The reaction [C2H3O2]* + Ru(dmpd)2 → dmpd* + [C2H3O2]Ru(dmpd)* (Ru(dmpd)2 = bis(2,4-dimethylpentadienyl)ruthenium) at a full inhibitor layer of acetic acid (bound by AcOH → C2H3O2* + ½ H2; 7.6 per nm²) on bare Ru(0001) (1.57 nm² cell, gas at 10 Pa) was studied in transition-state theory on r²SCAN+rVV10 (remark: not checked against measurements; a surface atom is drawn up, over an unknown barrier; from a constrained structure, not a true saddle; its electronic state is in doubt; with estimated vibrations), where its log10(A / s⁻¹) for the reaction from the adsorbed state at 250 °C equals 12.3 and its decadic logarithm of the rate coefficient in s⁻¹ for reaction out of the adsorbed state at 250 °C equals -66.5.

The reaction [C2H3O2]* + RuCp2 → C5H5* + [C2H3O2]Ru(C5H5) (RuCp2 = bis(cyclopentadienyl)ruthenium) at a full inhibitor layer of acetic acid (bound by AcOH + OH* → C2H3O2* + H2O; 0.7 per nm²) on amorphous SiO2 with a methylated surface, used as a model of SiOCH, having 2.8 Si-CH3 and 1.4 OH per square nanometer (1.45 nm² supercell, gas pressure 10 Pa) was studied in transition-state theory on r²SCAN+rVV10 (remark: not checked against measurements; a higher saddle may lie on the way; from a constrained structure, not a true saddle; one patch of a glass that a learned potential made; the slab may have a lower form; with estimated vibrations), where its log10(A / s⁻¹) for the reaction from the adsorbed state at 250 °C equals 12.0 and its decadic logarithm of the rate coefficient in s⁻¹ for reaction out of the adsorbed state at 250 °C equals -22.0.

The reaction AlMe3 → AlMe2* + Me* (AlMe3 = trimethylaluminium) at a full inhibitor layer of (dimethylamino)trimethylsilane (bound by SiMe3(NMe2) → SiC5H14N* + ½ H2; 2.0 per nm²), less one molecule per cell, on bare W(110) (1.48 nm² cell, gas at 10 Pa) was studied in transition-state theory on r²SCAN+rVV10 (remark: not checked against measurements; with estimated vibrations), where its log10(A / s⁻¹) for the reaction from the adsorbed state at 250 °C equals 13.1 and its decadic logarithm of the rate coefficient in s⁻¹ for reaction out of the adsorbed state at 250 °C equals 11.3.

Within transition-state theory on r²SCAN+rVV10, the reaction [C5H7O2]* + Ru(dmbd)(CO)3 → [C5H7O2]Ru(dmbd)(CO)2* + CO (Ru(dmbd)(CO)3 = tricarbonyl(2,3-dimethylbutadiene)ruthenium) at a full inhibitor layer of acetylacetone (enol) (bound by Hacac → C5H7O2* + ½ H2; 3.4 per nm²), less one molecule per cell, on clean TiN(100) (1.78 nm² supercell, gas pressure 10 Pa) (remark: not checked against measurements; from a constrained structure, not a true saddle; its electronic state is in doubt; with estimated vibrations) is found to have a log10(A / s⁻¹) for the reaction from the adsorbed state at 250 °C of 11.1 and a decadic logarithm of the rate coefficient in s⁻¹ for reaction out of the adsorbed state at 250 °C of -13.8.